Pt(NH3)2Cl2 (P-1): theory against experiment

Formation energy: calculated: r2SCAN+rVV10 -0.585 eV/atom | lab: -467.4 kJ/mol, or -0.4404 eV/atom (formation enthalpy, 298 K, cis isomer)
Density: calculated: r2SCAN+rVV10 4.01 g/cm³ | lab: 3.738 g/cm³ (cis); 3.74 g/cm³ (cis isomer)